First-principles data

formula; symmetry; system; functional; result
tetragonal Sc5RhIn4; P4/mmm; -; DFT-r2SCAN; "length of lattice vector a 3.202 angstrom; lattice constant c 20.70 angstrom; mass density 6.157 g/cm³; average nearest-neighbor distance 3.026 angstrom; shortest interatomic distance 2.777 angstrom"
trigonal SrBeSbH; P3m1; As_Sb defect, site fraction 1/9; DFT-r2SCAN; "length of lattice vector a 4.213 angstrom; lattice constant c 4.910 angstrom; mean distance between the dopant and its 3 nearest neighbours 2.375 angstrom; lattice volume change on a per-atom basis -1.591 %"
Rh4CuAl5; P4/mmm; -; DFT-r2SCAN; "length of lattice vector a 2.964 angstrom; lattice constant c 14.97 angstrom; mass density 7.701 g/cm³; average nearest-neighbor distance 2.573 angstrom; shortest interatomic distance 2.566 angstrom"
tetragonal HfCoPt2; P4/mmm; -; DFT-PBEsol; "length of lattice vector a 3.863 angstrom; lattice constant c 3.922 angstrom"
orthorhombic TiV2Si6; C222; -; DFT-r2SCAN; "length of lattice vector a 4.603 angstrom; unit-cell edge length b 7.938 angstrom; lattice constant c 6.386 angstrom"
Mn4FeNi15; P4/mmm; Al substituting for Ni (site 1 of 6), 6.67% Al; DFT-PBEsol; "length of lattice vector a 3.538 angstrom; lattice constant c 17.42 angstrom; mean distance between the dopant and its 12 nearest neighbours 2.489 angstrom; lattice volume change on a per-atom basis 1.426 %"
monoclinic Ca2AuGe2; C2/m; -; DFT-r2SCAN; "length of lattice vector a 10.70 angstrom; unit-cell edge length b 4.470 angstrom; lattice constant c 10.73 angstrom"
Li2BeSiSe4; I-4; Zn substituting for Li (site 1 of 2), 25% Zn; DFT-r2SCAN; "length of lattice vector a 5.676 angstrom; lattice constant c 10.54 angstrom; mean distance between the dopant and its 4 nearest neighbours 2.487 angstrom; lattice volume change on a per-atom basis 0.847 %"
rhombohedral Zr2PdAl3; R-3m; Ti_Zr defect, site fraction 1/8; DFT-r2SCAN; "length of lattice vector a 5.324 angstrom; lattice constant c 12.57 angstrom; mean distance between the dopant and its 16 nearest neighbours 3.098 angstrom; lattice volume change on a per-atom basis -1.176 %"
orthorhombic Zn6SeTe5; Pmm2; Li_Zn defect (site 1 of 4), site fraction 1/12; DFT-r2SCAN; "length of lattice vector a 4.242 angstrom; unit-cell edge length b 12.88 angstrom; lattice constant c 6.041 angstrom; mean distance between the dopant and its 4 nearest neighbours 2.644 angstrom; lattice volume change on a per-atom basis -0.119 %"
TiV2C; Cmcm; -; DFT-r2SCAN; "length of lattice vector a 3.072 angstrom; unit-cell edge length b 8.731 angstrom; lattice constant c 6.856 angstrom; mass density 5.842 g/cm³; average nearest-neighbor distance 2.220 angstrom; shortest interatomic distance 2.160 angstrom"
cubic Sc3SiC; Pm-3m; Al_Si defect, site fraction 1/7; DFT-r2SCAN; "length of lattice vector a 4.430 angstrom; mean distance between the dopant and its 12 nearest neighbours 3.147 angstrom; lattice volume change on a per-atom basis 0.771 %"
tetragonal Sr2SnO4; P42/ncm; H_O defect (site 3 of 3), site fraction 1/16; DFT-r2SCAN; "length of lattice vector a 5.853 angstrom; lattice constant c 12.55 angstrom; mean dopant–nearest-neighbour distance 2.361 angstrom; lattice volume change on a per-atom basis 2.599 %"
trigonal NbMo2RuN4; P3m1; -; DFT-r2SCAN; "length of lattice vector a 2.895 angstrom; lattice constant c 11.28 angstrom"
hexagonal Mg4Ir2GeSi; P-6m2; -; DFT-r2SCAN; "length of lattice vector a 4.219 angstrom; lattice constant c 8.790 angstrom; mass density 7.137 g/cm³; average nearest-neighbor distance 2.637 angstrom; shortest interatomic distance 2.436 angstrom"
B1 ScN; -; Hf_Sc defect, 6.25% Hf substitution; DFT-r2SCAN; "length of lattice vector a 4.508 angstrom; mean distance between the dopant and its 6 nearest neighbours 2.217 angstrom; lattice volume change on a per-atom basis -0.144 %"